Calculated properties

We ran PBEsol on defect chalcopyrite CdAl₂Se₄ (I4̄) (remark: without LO-TO splitting) and found that its top zone-centre optical mode is 371 1/cm.
We ran MACE-MPA-0 (machine-learned potential) on Ba₂ZrGeO₆ (Amm2) and found that its ΔEf is -2.82 eV per atom.
We ran rVV10 on ReAsBr (P-6m2) and found that its atomic volume is 20.4 A^3/atom.
We ran PET-OMat-S (machine-learned potential) on NaCl-type LaSb (+0.5% (001) biaxial strain) and found that its strain energy per atom is 0.703 meV/atom and its average of the two in-plane principal stresses (tension taken as positive) is 0.627 GPa.